Q: What does DFT-r2SCAN give for Y2AgAu2 (P4/mbm, #127)?
A: The DOS at the Fermi level (SOC included) is 0.61 per eV per atom.

Q: What does r2SCAN+rVV10 give for C12H12CoN8O2 (P21/c)?
A: The closest O–H contact distance is 0.98 angstrom, the closest C–H contact distance is 1.08 angstrom, the smallest nitrogen–nitrogen separation d_min is 1.16 angstrom, the closest C–N contact distance is 1.34 angstrom, the smallest carbon–carbon separation d_min is 1.38 angstrom and the closest Co–N contact distance is 2.09 angstrom.

Task: estimate the r2SCAN+rVV10 result for Cs4LaAc3Se8 (R-3m).
Answer: V/N 37.6 Å³/atom

Task: estimate the r2SCAN+rVV10 result for CrS2 (chromium disulfide) (R3m, #160).
Answer: electron band mass 3.90 m₀

Q: What does DFT-r2SCAN give for Zr2Cu3Al (P63/mmc)?
A: The E_f is -0.30 eV atom⁻¹.

Q: What does DFT-r2SCAN give for LaPt2Al3 (C2/m, #12)?
A: The density of states at the Fermi level is 0.45 per eV per atom.

Task: estimate the DFT-r2SCAN result for TbMnB4 (Pbam, #55).
Answer: V/N 9.8 Å³/atom

Q: What does r2SCAN+rVV10 give for S2Cl2 (disulphur dichloride) (Fdd2, #43)?
A: The mean Bader charge on sulfur atoms is 0.27 e and the mean Bader charge on chlorine atoms is -0.27 e.

Task: estimate the DFT-r2SCAN result for the 193Ir Mössbauer spectrum of Ti6NbIr5 (Immm).
Answer: mean isomer shift δ with respect to metallic iridium 1.39 mm/s

Q: What does DFT-r2SCAN give for Ca8RhSn2 (C2/m)?
A: The perceptual lightness L* is 75, the CIELAB red-green coordinate a* is 0.00, the CIE 1976 b* coordinate is -1 and the C* (CIELAB color) is 1.

Q: What does DFT-r2SCAN give for ZrFe4Rh (F-43m, #216)?
A: The volume-normalized absorption cross section of a small nanosphere in water (400–700 nm) is 14 μm²/μm³ and the volume-normalized absorption cross section of a small nanosphere in water (700–1350 nm) is 3.2 μm²/μm³.

Q: What does r2SCAN+U give for CoFe(PO4)2 (P1, #1)?
A: The elastic stiffness C11 is 169 GPa, the elastic stiffness C12 is 118 GPa, the elastic stiffness C13 is 111 GPa, the elastic stiffness C22 is 196 GPa, the elastic stiffness C23 is 115 GPa and the elastic stiffness C33 is 222 GPa.